Y5ScP2As3Sb in Cm
functional: r2SCAN+SOC
remark: doubtful: it includes the strain energy of another functional's geometry
Sc6P2As3Sb–Y6P2As3Sb mixing energy (C2/m endmembers as reference): 24.62 meV/atom